First-principles data

Within r2SCAN on r2SCAN+rVV10 geometries, reacted Hf(NMe2)4 (turned into C8H24ClHfN4 (with Cl from the slab, on Si)) on Si0.5Ge0.5(100)-(2×1), with one Cl on each dimer atom (coverage 0.82 per nm²) (remark: one random arrangement of the alloy; other products may be lower) is found to have an adsorbate-induced vacuum level shift relative to the adsorbate-free surface of -0.75 eV.

Within harmonic transition-state theory on r2SCAN+rVV10//rev-vdW-DF2, the cleavage of SiH₃Cl* into SiH₃* and Cl* on the (111) face of Ni/Si-terminated NiSi predosed with 1.3 iPr-amd per square nanometre (1.54 nm² cell, iPr-amd: N,N'-diisopropylacetamidinate) (remark: the same calculation in rev-vdW-DF2 missed its lab check on clean surfaces' barriers; an adsorbed state may be short-lived; only an estimate, as no saddle converged) is found to have a log10 of the rate constant of the forward reaction in s⁻¹ at 200 °C of 11.8, a log10 of the rate constant of the forward reaction in s⁻¹ at 300 °C of 11.7 and a log10 of the rate constant of the forward reaction in s⁻¹ at 400 °C of 11.7.

the aqueous cleavage of the Si-O bond of Si(CH₂CH₂CF₃)(OH)₂-OSiH₃ (a cluster model of a low-k film or a silane's monolayer) by HF (explicit solvation by 3 further H2O, 1 mol dm⁻³ etchant, by an associative mechanism) was studied in ωB97M-V/SMD//B3LYP-D4 (remark: this method missed its lab check; in ωB97M-V/SMD it lies below a neighboring minimum, so is no barrier from that side), where its TS2 free energy referenced to the free reactants (H-transfer step, T = 25 °C) equals 50.7 kJ mol⁻¹ and its Gibbs free energy change from the isolated reactants to transition state 3 (silicon–oxygen bond scission) at 25 °C equals 47.7 kJ mol⁻¹.

Within DFT-r2SCAN, a Zn atom (neighbours O at 1.92, 1.96, 2.06 and 2.09 Å; nearest metal Zn at 2.95 Å; 2.49 Å from the defect) at interstitial H (charge +1; as a hydroxyl; nearest metals Zn at 2.4 Å, Zn at 2.4 Å, Zn at 2.5 Å, In at 2.7 Å and Zn at 2.8 Å) in a-InGaZnO (In:Ga:Zn = 1:1:2) (remark: not checked against measurements; a learned potential made the glass; includes a lasting rearrangement of the glass; without the cell's charged background, about 0.2 eV higher per unit of positive charge; with the core hole its sign may differ) is found to have an initial-state Zn 1s binding energy relative to the average for zinc in the defect-free film of 0.12 eV and an initial-state zinc 1s core-electron binding energy minus that of the same atom without the defect of -0.69 eV.

Within DFT-PBEsol, the open step edge parallel to [112̄] between (111) terraces of NiSi₂ (bulk-terminated fluorite, vicinal (375) with 9.5 Å wide terraces capped by a full Si-Ni-Si triple layer, one-triple-layer-high step, step termination ranked third by PBEsol energy with chemical potentials midway between their limits, lowest-coordinated atom 4-fold Ni, Si-poor by 1 atom per step repeat, mean over Si sites with 7 neighbours inside 2.80 Å) is found to have a displacement u_⊥ from the bulk lattice site (normal to the vicinal plane, positive outwards) of -0.04 Å and an average relative bond-length change Δd/d_bulk of -0.6 %.

Within HISS, O_i close to the Si(001)–HfSiO₄ boundary (7.1 Å into the amorphous HfSiO4 from interface 2, the lower (001) face of Si against HfSiO4, bonded to 1 Hf + 1 O at charge 0, bonded to 1 Hf + 1 Si at charge -2, Fermi level at the VBM of Si, against O2 molecules) (remark: one site in one model; not checked against measurements) is found to have a formation energy (q = 0) of 1.53 eV and a formation energy (q = -2) of -1.22 eV.

Within HISS, Sr_Zr in monoclinic ZrO₂ (P2₁/c, no. 14) (total magnetic moment 2 μB for q = +2 and 1 μB for q = +1, metastable configuration at q = +1) (remark: the same atoms are lower as another defect) is found to have a configuration coordinate displacement ΔQ for the +2/+1 transition of 2.87 amu^½ Å and a maximum atomic displacement between charge states +2 and +1 of 0.19 Å.

Within r2SCAN+rVV10 on r2SCAN geometries, an additional rhodium atom in the amorphous MgSiO₃ matrix (charge state +1, averaged over cells) (remark: not checked against measurements; a learned potential made the glass; the glass settles at the lowest site, which raises the barrier) is found to have an E_m (10 Å, from lowest-energy site) of 2.39 eV.

A surface Ir atom (bonded to 9 Ir, and to C of the adsorbate; level with the adsorbate-free surface's top heavy atom) beside the adsorbed product of the step C5H5* → C5H4* + H* (earlier: Cp is adsorbed alone) on adsorbate-free Ir(111) (surface coverage 0.98 nm⁻²) was studied in RPBE ΔSCF on r2SCAN+rVV10 geometries (remark: its lab check passed, but had no case like this; the product may have lower forms), where its Ir 4f7/2 core-level binding energy (CLBE, Fermi-level reference, aligned to one measured peak) equals 60.63 eV and its iridium 4f7/2 core-electron binding energy shift (ΔCEBE) from the same level in the substrate equals -0.18 eV.

adsorbed H on CH₂CHCH₂-precovered (3.8 nm⁻²) Si-terminated PtSi(011) (cell axes ordered b < a < c) (slab area 1.58 × 10⁻¹⁴ cm² per cell) was studied in optB88-vdW//rev-vdW-DF2 (remark: the same calculation in rev-vdW-DF2 missed its lab check on clean surfaces), where its reaction energy of formation from gaseous H₂ equals -0.39 eV and its ΔE_ads relative to the clean surface (positive = weaker adsorption) equals 0.24 eV.

the wet-chemical oxidation of the Si-C bond of the low-k organosilicate model cluster Si(OH)₂F-CH₃ by H₂O₂ with F⁻ in water (stepwise oxidation mechanism, with 3 additional explicit waters, etchant as a preformed complex at 1 M) was studied in ωB97M-V/SMD//B3LYP-D4 (remark: this method missed its lab check), where its Gibbs energy change ΔG for forming the prereaction complex from the separated reactants at 25 °C equals 5.3 kJ mol⁻¹, its free energy of activation from the separated reactants to the first transition state at 25 °C (Si–O bond formation with 2 hydrogen transfers) equals 61.1 kJ mol⁻¹, its ΔG of the adduct intermediate with respect to the separate reactants at 25 °C equals 55.0 kJ mol⁻¹ and its Gibbs free energy of the product complex relative to the separated reactants at 25 °C equals -323.8 kJ mol⁻¹.

the gas-phase dissociative ionization e⁻ + MnCp(CO)2(N2) → MnCp(CO)2⁺ + N2 + 2 e⁻ was studied in B2GP-PLYP-D3(BJ)//ωB97X-D3(BJ) (remark: this method's mean absolute error is over its lab check's limit; a ground state's spin is unsure), where its E_th (thermochemical, 0 K) equals 8.85 eV.

An O atom (bonded to 4 Zn; 2.48 Å from the defect) at an O vacancy (charge +2; the missing O was bonded to 4 Zn; nearest metals Zn at 1.9 Å, Zn at 2.1 Å, Zn at 2.4 Å, Zn at 3.0 Å and Zn at 3.3 Å) in amorphous Ga-Zn-O with Ga:Zn = 1:2 was studied in HSE06 on r2SCAN geometries (remark: such values missed their lab check; a learned potential made the glass), where its electric quadrupole coupling constant C_Q of the O-17 nucleus equals -1.74 MHz.

Within r2SCAN+rVV10, polar orthorhombic (Pca21) HfO2 with Y on 6.25% of the cation sites and V on 6.25% of the cation sites (stress-free, one quasi-random Hf28Y2V2O64 cell) (remark: not checked against measurements) is found to have a one third of the trace of the optical dielectric tensor of 4.93.

Within DFT-r2SCAN, Ce_Al in normal spinel MgAl₂O₄ is found to have a Q_Bader(Ce), q = +1 of 2.31 e, a Q_Bader(Ce), q = 0 of 1.99 e and a Q_Bader(Ce), q = -1 of 1.55 e.

Within DFT-r2SCAN, Coᵢ in ordered ZnSe₀.₂₅S₀.₇₅ (P4̄3m, no. 215) (ordered phase of the alloy) (remark: a lower state may be missing) is found to have a number of unpaired electrons in the +2 charge state of 3, a number of unpaired electrons in the +1 charge state of 2, a number of unpaired electrons in the 0 charge state of 1, a local magnetic moment on the Co atom in charge state +2, within its PAW sphere of 2.33 μ_B, a local magnetic moment on the Co atom in charge state +1, within its PAW sphere of 1.86 μ_B and a local magnetic moment on the Co atom in charge state 0, within its PAW sphere of 1.15 μ_B.

Within HSE06 + transition-state theory with r2SCAN prefactors, oxygen vacancy (V_O) in amorphous indium gallium zinc oxide with In:Ga:Zn = 1:4:1 (number of atoms: 174, sample index: 6) (remark: a learned potential made the glass; not checked against measurements; corrected for the glass's own relaxation) is found to have a defect diffusivity at 100 °C in charge state +2, as log10(D in cm²/s) of -24.1.

Within LAK on r2SCAN geometries, AlP:Mg (F-43m, N_Mg = 7.6×10²⁰ cm⁻³, 3.12% of Al sites) (neutral dopants in a periodic supercell, undoped r2SCAN lattice parameters, without SOC) (remark: not checked against measurements) is found to have a height of the valence-band maximum (VBM) above the Fermi energy of 0.105 eV and an E_C − E_F of 2.462 eV.

Within DFT-PBEsol, the band of the O-H stretch of OH bonded to Ge (one mode per cell) at the reacting site before the step Ge-O-H* + HfCl4 → Ge-O-HfCl3* + HCl (earlier: GeCl4 binds at O-H and loses Cl as HCl, then H2O replaces the grafted group's Cl with OH, releasing HCl (three times)) on OH-terminated α-cristobalite SiO₂(101) with 4.9 single Si-OH groups per nm² (computational cell 1.6 nm² in area) is found to have an avg. bond length (stretching bonds) of 0.974 Å.

Within HSE06+D3(BJ)//r2SCAN+rVV10, bare anatase TiO2(101) (remark: a thin slab's edges, which may be those of its other face) is found to have a valence band maximum relative to the vacuum level of -8.47 eV and a conduction band minimum relative to the vacuum level of -4.58 eV.

O_i near the a-HfO₂/a-Al₂O₃ interface (3.2 Å into the amorphous HfO₂ layer from interface #2, charge-+2 geometry bonded to 1 Al + 1 Hf + 1 O, charge--2 geometry bonded to 1 Al + 2 Hf) was studied in DFT-r2SCAN (remark: one site in one model; its depth differs with its charge; the same calculation in HSE06 missed its lab check), where its 0/-2 CTL referenced to the VBM of amorphous HfO₂ equals 1.00 eV.

An In atom (bonded to 6 O at 2.03 to 2.48 Å) in amorphous In-Zn-O with In:Zn = 5:1 (pristine, quenched model 5) was studied in r2SCAN with semicore states (remark: such values missed their lab check, which had only other elements; a learned potential made the glass), where its QCC C_Q for In-115 equals -340 MHz.

gaseous Ta(NtBu)(NEt2) (name: (tert-butylimido)(diethylamido)tantalum) was studied in G0W0@ωB97X-D3(BJ)//ωB97X-D3(BJ) (remark: not checked against measurements), where its negative of the energy of occupied level 19 relative to vacuum, counted from the highest, degenerate levels grouped equals 21.2 eV, its negative of the energy of occupied level 20 relative to vacuum, counted from the highest, degenerate levels grouped equals 22.1 eV, its negative of the energy of occupied level 21 relative to vacuum, counted from the highest, degenerate levels grouped equals 22.3 eV, its negative of the energy of occupied level 22 relative to vacuum, counted from the highest, degenerate levels grouped equals 23.1 eV, its negative of the energy of occupied level 23 relative to vacuum, counted from the highest, degenerate levels grouped equals 24.6 eV and its negative of the energy of occupied level 24 relative to vacuum, counted from the highest, degenerate levels grouped equals 26.2 eV.

[Pt(NO₃)(OH)₃(H₂O)₂] in water (octahedral, singlet, ligand bound by 1 O; ligand, in any protonation state: nitrate) was studied in B3LYP-D4/C-PCM with no outer waters, where its O–H bond length of the H with the most positive partial charge equals 0.975 Å, its vibrational zero-point energy equals 286.7 kJ mol⁻¹ and its CN(Pt) equals 6.

Within DFT-r2SCAN, an O atom (bonded to 1 In and 2 Ga; 2.81 Å from the defect) at an O vacancy (charge 0; the missing O was bonded to 1 In and 2 Ga; nearest metals Ga at 1.5 Å, Ga at 1.7 Å, In at 2.7 Å, Ga at 3.3 Å and Zn at 3.6 Å) in a-InGaZnO (In:Ga:Zn = 3:2:1) (remark: not checked against measurements; a learned potential made the glass; with the core hole its sign may differ) is found to have an initial-state O 1s binding energy relative to the average for oxygen in the defect-free film of 0.22 eV and an initial-state oxygen 1s core-electron binding energy minus that of the same atom without the defect of 0.04 eV.

the reactant complex of the gas-phase protolysis IrCl3 + HCOOH → Ir(HCOO)Cl2 + HCl (triplet) was studied in PW6B95-D3(BJ)//ωB97X-D3(BJ) (remark: not checked against measurements; strong spin-orbit coupling is left out), where its relative enthalpy at 298 K (vs. separated reactants) equals -109.1 kJ mol⁻¹.

The (Au_Si + Bi_Si) complex in diamond cubic Si (Fd3̄m, no. 227) (charge -1, spin 1/2, about C1 symmetry, nucleus: Si with 3 Si at 2.32 to 2.36 Å and 1 Au at 2.37 Å, 3.91 Å from the atom with the most spin) was studied in DD-PBE0 on HSE06 geometries (remark: the isotropic part lacks core polarization), where its A_iso(²⁹Si) equals -69.0 MHz and its anisotropic ²⁹Si hyperfine constant b (A∥ = a + 2b) equals -19.1 MHz.

A surface Al atom (bonded to 3 N and F; 1.8 Å below the adsorbate-free surface's top heavy atom) beside intact adsorbed ZrCl4 on AlN(0001), with three F for every four top Al atoms (coverage 1.00 per nm²) was studied in HSE06 ΔSCF on r2SCAN+rVV10 geometries (remark: its lab check passed, but had no case like this; the slab has an unscreened polarization field; the slab's own field lowers the top's lines by roughly 0.55 eV against the substrate's; its calibration, in a metal, may not carry over; a bond of the surface opens), where its Al 2p3/2 binding energy (referenced to the vacuum level of the adsorbate-free surface, calibrated to one measured line) equals 80.93 eV.

single Cr atom on suspended pristine single-layer 1H-MoS₂, 6% biaxial tension applied (at the site where it adsorbs) was studied in r2SCAN+rVV10 (remark: this method missed its lab check), where its absolute out-of-plane displacement from the sheet mid-plane equals 2.80 Å.

Within DD-PBE0 on HSE06 geometries, the (Mg_Hf + N_O) complex in ordered Hf₀.₅Zr₀.₅O₂ (Pc, no. 7) (polar orthorhombic phase, Hf and Zr in alternate (001) planes, charge +2, spin 1/2, on the O site with 2 Hf and 1 Zr at a mean 2.11 Å, about C1 symmetry, nucleus: N with 2 O at 1.34 to 1.36 Å, 1 Mg at 2.30 Å and 1 Hf at 2.31 Å, part of the defect and with the most spin) is found to have an isotropic hyperfine parameter A_iso of ¹⁴N of 32.7 MHz, an axial part b of the ¹⁴N hyperfine interaction (A∥ = a_iso + 2b) of 36.2 MHz, a ¹⁴N nuclear quadrupole coupling constant of 4.67 MHz and a N↑ − N↓ in the atom's Voronoi cell of 0.589 electrons.

Within DFT-HSE06, Sc_Al in alpha-Al₂O₃ (R3̄c, no. 167) (most stable configuration of each charge state) (remark: the supercell may bias an open shell's anisotropy; not checked against measurements) is found to have a ΔE_form at ε_vol = -1.5% (hydrostatic), q = -1, E_F at VBM of 258 meV, a ΔE_form at ε_vol = +1.5% (hydrostatic), q = -1, E_F at VBM of -255 meV, a formation energy at -2% (001) biaxial strain relative to the unstrained crystal, charge state -1, Fermi level at the valence band maximum of 555 meV, a formation energy at +2% (001) biaxial strain relative to the unstrained crystal, charge state -1, Fermi level at the valence band maximum of -836 meV, a formation energy at -1% strain under [100] uniaxial stress relative to the unstrained crystal, charge state -1, energetically most favourable orientation, Fermi level at the valence band maximum of 86 meV and a formation energy at +1% strain under [100] uniaxial stress relative to the unstrained crystal, charge state -1, energetically most favourable orientation, Fermi level at the valence band maximum of -150 meV.

Within PBEsol (partly with r2SCAN force constants) + T-matrix and Boltzmann transport, Ptᵢ in beta-Si₃N₄ (isotropic average, with 1e20 neutral defects per cm³) (remark: the same calculation in r2SCAN missed its lab check; may not be converged in the phonon mesh; the change in the bonds probably reaches beyond the atoms calculated; this method makes the pure crystal's conductivity far too high) is found to have a lattice thermal conductivity κ_L at 300 K for a boundary mean free path of 20 nm of 18.9 W/(m·K), a lattice thermal conductivity κ_L at 300 K for a boundary mean free path of 100 nm of 39.8 W/(m·K) and a lattice thermal conductivity κ_L at 300 K for a boundary mean free path of 1000 nm of 65.4 W/(m·K).